Computed values

Formula & Symmetry & Method & Magnetic moment [μB per atom] \\
\hline
Mg2ScI6 & P-1 & r²SCAN+rVV10 & 0.1 \\
NaAl2Br8 & C2/m & r²SCAN+rVV10 & 0.0 \\